Computed values

| formula | case | functional | remark | result |
|---|---|---|---|---|
| Bernal-stacked bilayer BN in the parallel Ab Bc configuration | sites lettered from the bottom, anions in capitals, doped by two symmetric gates, carriers at 300 K, atoms held fixed, steps are vacuum above minus below, each extrapolated to the plane midway between the outermost atoms | rev-vdW-DF2 | the same calculation in r2SCAN+rVV10 missed its lab check | electrostatic potential jump at a sheet hole density of 3×10¹³ cm⁻² 25.7 mV; electrostatic potential jump at a sheet hole density of 1×10¹³ cm⁻² 68.3 mV; electrostatic potential jump at a sheet hole density of 0.3×10¹³ cm⁻² 108.9 mV; Δφ at zero carrier concentration 133.4 mV |
| 4-layer MoSe2 with AbA BcB AbA BcB stacking | sites lettered from the bottom, anions in capitals, doped by two symmetric gates, carriers at 300 K, atoms held fixed, steps are vacuum above minus below, each extrapolated to the plane midway between the outermost atoms | r²SCAN+rVV10 | this method missed its lab check | electrostatic potential jump at a sheet hole density of 3×10¹³ cm⁻² -43.4 mV; electrostatic potential jump at a sheet hole density of 1×10¹³ cm⁻² -53.3 mV; electrostatic potential jump at a sheet hole density of 0.3×10¹³ cm⁻² -51.2 mV; Δφ at zero carrier concentration -48.4 mV; electrostatic potential step at ne = 0.3×10¹³ cm⁻² -48.4 mV; electrostatic potential step at ne = 1×10¹³ cm⁻² -41.9 mV |
| 1L-MoSe2 on 1L-WSe2 (R-type, AbA CaC) | sites lettered from the bottom, anions in capitals, strained to a common lattice, doped by two symmetric gates, carriers at 300 K, atoms held fixed, steps are vacuum above minus below, each extrapolated to the plane midway between the outermost atoms | r²SCAN+rVV10 | this method missed its lab check | electrostatic potential jump at a sheet hole density of 3×10¹³ cm⁻² -61.4 mV; electrostatic potential jump at a sheet hole density of 1×10¹³ cm⁻² -15.4 mV; electrostatic potential jump at a sheet hole density of 0.3×10¹³ cm⁻² 3.9 mV; Δφ at zero carrier concentration 12.9 mV; electrostatic potential step at ne = 0.3×10¹³ cm⁻² -14.2 mV; electrostatic potential step at ne = 1×10¹³ cm⁻² -73.3 mV |